First-principles data

Formula  Symmetry  Functional  Result  experiment
In$_{2}$Se$_{5}$  I4/m  r2SCAN+rVV10  pressure derivative of the band gap -46.6 meV/GPa; calculated ∂E$_{g}$/∂(ln V) 1.27 eV; calculated dE_g^dir/d ln V -0.19 eV; K 27.2 GPa  -
Y$_{2}$Ag$_{2}$In$_{3}$  C2/m  DFT-r2SCAN  R(450 nm) 51 %; R(550 nm) 56 %; R(633 nm) 58 %; R(650 nm) 58 %  -
lead orthosilicate (Pb$_{2}$SiO$_{4}$)  P$\bar{1}$  DFT-r2SCAN  energy above the hull (EAH) 0.0 meV/atom; cohesion energy 5.15 eV atom⁻¹; crystal density 7.44 g cm⁻³; formation energy E$_{f}$ calculated with spin–orbit coupling (SOC) -1.975 eV atom⁻¹  Pb2SiO4 (phase not stated): density 7.6 g/cm³, formation enthalpy -1309 kJ/mol (crystalline state)
Sr$_{2}$CaTi$_{3}$O$_{9}$  Fmm2  DFT-r2SCAN  EFG tensor eigenvalue V$_{zz}$ for Ca -2.40 ×10²¹ V/m²; quadrupole asymmetry parameter for calcium 0.08; magnitude of C$_{Q}$(Ca) 2.37 MHz; highest NQR transition frequency for Ca 0.508 MHz  -